Simulation summary

According to DFT-PBEsol, AuInTe2 [No. 156] has a density of states within about 0.2 eV of the Fermi level of 0.243 states/eV per atom. At the MACE-MPA-0 (machine-learned potential) level, Sn3MgO4 [No. 2] shows a formation energy of -1.66 eV per atom. At the r2SCAN+D3(BJ) level, a Bi_Se center in 1T-TiSe2 (site fraction 1/18) shows a density of states within about 0.4 eV of the Fermi level of 0.370 states/eV per atom. According to DFT-PBEsol, the (110) surface of ordered Rb0.5K0.5Cl [No. 123] (slab thickness = 9.4 Å) has a calculated band gap of 4.96 eV. At the revPBE+D3 level, Bi3SbTe6 [Pm] shows a calculated smallest direct gap of 0.257 eV. At the DFT-PBE level, MgZn5O6 [P1] shows a lattice constant a of 3.292 Å, a lattice constant b of 5.280 Å and a lattice constant c of 8.688 Å. At the DFT-PBEsol level, In4GaBP3As3 [Cm] (remark: doubtful: the gap is so narrow that the bands may be inverted) shows a hole mass (harmonic mean over directions) of 0.052 m_e. At the DFT-PBE level, the (001) surface of TiPtSi [No. 62] (slab thickness = 11.1 Å) shows a surface energy of 2.24 J/m². According to DFT-PBEsol, Ga2PAs [Pmc21] has a volume of 21.3 Å³ per atom. At the rev-vdW-DF2 level, a v_Te^{×} center in CdI2-type TiTe2 (in the tellurium-rich limit, using a cell of 27 atoms) shows a formation energy of 2.34 eV. According to DFT (r2SCAN), a 2D form of NbMoSe4 has a lattice constant a of 3.413 Å, a lattice constant b of 5.909 Å, a mean distance to the nearest neighbour of 2.554 Å, a height between the outermost atoms of 3.341 Å and a mean distance from Mo to its 6 nearest neighbours of 2.552 Å. At the PET-OMAD-S (machine-learned potential) level, ordered Zr0.5Ti0.5C [No. 59] (remark: without LO-TO splitting) shows a highest zone-center phonon of 680 cm⁻¹. According to PBE+D3(BJ), a 2D form of CaH4CdO4 [No. 10] (2 ML) has a cleavage energy of 0.50 J/m². According to BLYP, the (010) surface of SnGeSTe [No. 8] (slab thickness = 4.2 Å) has an electron affinity of 3.54 eV. At the DFT-PBE level, the (11-20) surface of InAlAsSb [No. 160] (slab thickness = 4.3 Å) (remark: doubtful: it includes the strain energy of another functional's geometry) shows a surface energy of 0.39 J/m². According to HSE06@PBE, Ga2AlNP2 [No. 44] has a calculated smallest direct gap of 1.160 eV.